ZnHgMgS3 (#156), (0001) in-plane biaxial strain of -1.6%
functional: PBEsol
energy relative to the unstrained structure: 3.897 meV per atom
average in-plane stress (σxx + σyy)/2 (tensile > 0): -1.683 GPa

B2 LuMg (Pm-3m)
functional: LDA
electronic density of states near the Fermi level (within about 0.2 eV): 1.157 states/eV per atom
average Fermi velocity: 3.588 10⁵ m/s